First-principles data

IrNi₅CuAu [Immm] by SevenNet-l3i5 (machine-learned potential) -> ΔE_mix vs. Immm IrNi₅Cu₂ and Immm IrNi₅Au₂ 4.234 meV atom⁻¹